DFT results

MgCd3Zn2O6 (R3) | HSE03 | theoretical widest gap in the density of states around E_F: 1.576 eV | theoretical highest occupied to lowest unoccupied eigenvalue gap: 1.576 eV
Ta3Cu2Al3 (P3m1) | PET-OMAD-S (machine-learned potential) | bulk modulus K: 124 GPa
HfTiSi2O8 (P3), neutral O vacancy (site 4 of 4), 36-atom cell | r2SCAN meta-GGA | average outward relaxation of the first-neighbor shell around the defect: -0.283 angstrom | largest displacement of a host atom: 0.390 angstrom
R-phase BiFeO3, substitutional Be on the Bi site, on 1 of 8 sublattice sites | PBEsol+DMFT | largest long-lived d-shell local moment in the paramagnetic state: 4.637 μ_B | largest instantaneous d-electron local moment: 4.673 μ_B
ordered Sn0.5Ge0.5Te, substitutional S on the Te site (5-fold site) in a sheet, on 1 of 18 sublattice sites | HSEsol | theoretical widest gap in the density of states around E_F: 1.332 eV | theoretical highest occupied to lowest unoccupied eigenvalue gap: 1.332 eV
CaTiF6 (R-3), substitutional In on the Ti site, on 1 of 4 sublattice sites | mBEEF (remark: doubtful) | net magnetic moment of the simulation cell (spin only): 1 μ_B
WMoS4, Sc substituting for Mo in a sheet, 1 in 6 | HSE06 hybrid DFT | electron work function: 5.79 eV
ZrTi2MoZn2 (Cmmm) | optB88-vdW | DOS within ~0.4 eV of E_F: 0.859 states/eV per atom
Sc3O (P6322), neutral vacancy on the Sc sublattice, periodic cell with 24 atoms | r2SCAN meta-GGA | average outward relaxation of the first-neighbor shell around the defect: 0.191 angstrom | largest displacement of a host atom: 0.201 angstrom
ordered In0.5Ga0.5Sb (Pmc21), substitutional Sn on the In site, on 1 of 8 sublattice sites | r2SCAN meta-GGA | theoretical highest occupied to lowest unoccupied eigenvalue gap: 0.000 eV
ordered Mg0.5Zn0.5Se0.75Te0.25 (Cm) | r²SCAN+D3(BJ) | enthalpy of formation: -1.03 eV/atom
Ca5PdAg4 (P4/mmm), (101) slab, slab thickness = 14.1 Å | HSE06 hybrid DFT | electron work function: 3.17 eV
YGeS (I4/mmm), (100) slab, slab thickness = 7.5 Å | rev-vdW-DF2 | electron work function: 4.90 eV
Ta2Zn3Al3 (Pmmm) | HSE06 hybrid DFT | DOS within ~0.4 eV of E_F: 0.249 states/eV per atom
Lu2Si2O7 (P41212), neutral vacancy on the O sublattice (site 4 of 4), relative to the pure elements, supercell of 44 atoms | PBEsol+D3 (remark: doubtful: it includes the strain energy of another functional's geometry) | defect formation enthalpy ΔH_f: 5.86 eV
AuIn4Sb (R-3m) | r2SCAN meta-GGA | DOS within ~0.2 eV of E_F: 0.393 states/eV per atom